Computed values

| Formula | Symmetry | System | Functional | Average distance from Pb to its 12 nearest neighbors [Å] |
|---|---|---|---|---|
| orthorhombic Rh₁₀SnPb | Cmmm | 1 + 1 superlattice | r²SCAN | 2.814 |